Computed values

Calculations on KNa3Cl4 (space group Cmmm, orthorhombic) with r²SCAN+rVV10 yield a mean atoms-in-molecules (AIM) charge on K of 0.83 e, a mean atoms-in-molecules (AIM) charge on Na of 0.88 e and a mean atoms-in-molecules (AIM) charge on Cl of -0.87 e. Calculations on FeCo2 (space group I4/mmm, tetragonal) with r²SCAN yield a mean atoms-in-molecules (AIM) charge on Fe of 0.19 e and a mean atoms-in-molecules (AIM) charge on Co of -0.10 e. Calculations on ScRhPdSb (space group F-43m, cubic) with r²SCAN yield a mean atoms-in-molecules (AIM) charge on Sc of 1.59 e, a mean atoms-in-molecules (AIM) charge on Rh of -0.93 e, a mean atoms-in-molecules (AIM) charge on Pd of -0.66 e and a mean atoms-in-molecules (AIM) charge on Sb of 0.00 e. Calculations on TlNBr (space group P21/c, monoclinic) with r²SCAN+rVV10 yield a mean atoms-in-molecules (AIM) charge on Tl of 0.67 e, a mean atoms-in-molecules (AIM) charge on N of -0.02 e and a mean atoms-in-molecules (AIM) charge on Br of -0.65 e. With r²SCAN+rVV10, we obtain for Cs4Re6Se13 (space group C2/c, monoclinic) a mean atoms-in-molecules (AIM) charge on Cs of 0.80 e, a mean atoms-in-molecules (AIM) charge on Re of 0.75 e and a mean atoms-in-molecules (AIM) charge on Se of -0.59 e. Calculations on LaTa2Fe9 (space group R-3m) with r²SCAN yield a mean atoms-in-molecules (AIM) charge on La of 1.26 e, a mean atoms-in-molecules (AIM) charge on Ta of 0.86 e and a mean atoms-in-molecules (AIM) charge on Fe of -0.33 e. Calculations on Zr3AuS (space group Cmcm, orthorhombic) with r²SCAN yield a mean atoms-in-molecules (AIM) charge on Zr of 1.37 e, a mean atoms-in-molecules (AIM) charge on Au of -2.21 e and a mean atoms-in-molecules (AIM) charge on S of -1.89 e. Calculations on C16H6S6 (space group P21/c, monoclinic) with r²SCAN+rVV10 yield a mean atoms-in-molecules (AIM) charge on C of -0.14 e, a mean atoms-in-molecules (AIM) charge on H of 0.09 e and a mean atoms-in-molecules (AIM) charge on S of 0.29 e. Calculations on Ta4SiC2P (space group P-6m2, hexagonal) with r²SCAN yield a mean atoms-in-molecules (AIM) charge on Ta of 1.58 e, a mean atoms-in-molecules (AIM) charge on Si of -1.00 e, a mean atoms-in-molecules (AIM) charge on C of -1.98 e and a mean atoms-in-molecules (AIM) charge on P of -1.37 e. Calculations on La2Ir4Ge3Sb (space group P-4m2, tetragonal) with r²SCAN yield a mean atoms-in-molecules (AIM) charge on La of 1.64 e, a mean atoms-in-molecules (AIM) charge on Ir of -1.12 e, a mean atoms-in-molecules (AIM) charge on Ge of 0.25 e and a mean atoms-in-molecules (AIM) charge on Sb of 0.44 e. Calculations on Mn2Pt9Cu (space group P4/mmm) with r²SCAN yield a mean atoms-in-molecules (AIM) charge on Mn of 1.13 e, a mean atoms-in-molecules (AIM) charge on Pt of -0.31 e and a mean atoms-in-molecules (AIM) charge on Cu of 0.50 e. Calculations on Sr2MnWO6 (space group P21/c) with r²SCAN+U yield a mean atoms-in-molecules (AIM) charge on Sr of 1.64 e, a mean atoms-in-molecules (AIM) charge on Mn of 1.57 e, a mean atoms-in-molecules (AIM) charge on W of 3.17 e and a mean atoms-in-molecules (AIM) charge on O of -1.34 e. With r²SCAN, we obtain for Ti6CoPd5 (space group C2/m, monoclinic) a mean atoms-in-molecules (AIM) charge on Ti of 1.28 e, a mean atoms-in-molecules (AIM) charge on Co of -1.17 e and a mean atoms-in-molecules (AIM) charge on Pd of -1.30 e. Calculations on Co2MoGa (space group P4/mmm, tetragonal) with r²SCAN yield a mean atoms-in-molecules (AIM) charge on Co of -0.33 e, a mean atoms-in-molecules (AIM) charge on Mo of 0.46 e and a mean atoms-in-molecules (AIM) charge on Ga of 0.20 e. With r²SCAN, we obtain for TmZnGa (space group P63/mmc) a mean atoms-in-molecules (AIM) charge on Tm of 1.53 e, a mean atoms-in-molecules (AIM) charge on Zn of -0.54 e and a mean atoms-in-molecules (AIM) charge on Ga of -0.99 e. With r²SCAN+rVV10, we obtain for Y3BiSe2 (space group P-3m1, trigonal) a mean atoms-in-molecules (AIM) charge on Y of 1.68 e, a mean atoms-in-molecules (AIM) charge on Bi of -1.71 e and a mean atoms-in-molecules (AIM) charge on Se of -1.67 e. With r²SCAN, we obtain for Y8CN3S4 (space group R-3m, rhombohedral) a mean atoms-in-molecules (AIM) charge on Y of 1.83 e, a mean atoms-in-molecules (AIM) charge on C of -2.36 e, a mean atoms-in-molecules (AIM) charge on N of -2.04 e and a mean atoms-in-molecules (AIM) charge on S of -1.53 e. Calculations on Sn5Ge3Br16 (space group Cm, monoclinic) with r²SCAN+rVV10 yield a mean atoms-in-molecules (AIM) charge on Sn of 1.18 e, a mean atoms-in-molecules (AIM) charge on Ge of 1.00 e and a mean atoms-in-molecules (AIM) charge on Br of -0.56 e. Calculations on TiTaO4 (space group Pc, monoclinic) with r²SCAN+U yield a mean atoms-in-molecules (AIM) charge on Ti of 2.12 e, a mean atoms-in-molecules (AIM) charge on Ta of 3.02 e and a mean atoms-in-molecules (AIM) charge on O of -1.28 e. With r²SCAN+U, we obtain for Ba2TaMoO6 (space group Fm-3m, cubic) a mean atoms-in-molecules (AIM) charge on Ba of 1.59 e, a mean atoms-in-molecules (AIM) charge on Ta of 2.95 e, a mean atoms-in-molecules (AIM) charge on Mo of 2.00 e and a mean atoms-in-molecules (AIM) charge on O of -1.35 e. Calculations on VPdPt2 (space group I4/mmm, tetragonal) with r²SCAN yield a mean atoms-in-molecules (AIM) charge on V of 1.39 e, a mean atoms-in-molecules (AIM) charge on Pd of -0.21 e and a mean atoms-in-molecules (AIM) charge on Pt of -0.59 e. With r²SCAN, we obtain for CaLaPt8B2 (space group P6/mmm, hexagonal) a mean atoms-in-molecules (AIM) charge on Ca of 1.49 e, a mean atoms-in-molecules (AIM) charge on La of 1.74 e, a mean atoms-in-molecules (AIM) charge on Pt of -0.48 e and a mean atoms-in-molecules (AIM) charge on B of 0.31 e. With r²SCAN, we obtain for YIr3Zn2 (space group P6/mmm) a mean atoms-in-molecules (AIM) charge on Y of 1.90 e, a mean atoms-in-molecules (AIM) charge on Ir of -0.86 e and a mean atoms-in-molecules (AIM) charge on Zn of 0.33 e. With r²SCAN+U, we obtain for BaWF5 (space group C2/c) a mean atoms-in-molecules (AIM) charge on Ba of 1.76 e, a mean atoms-in-molecules (AIM) charge on W of 2.24 e and a mean atoms-in-molecules (AIM) charge on F of -0.80 e.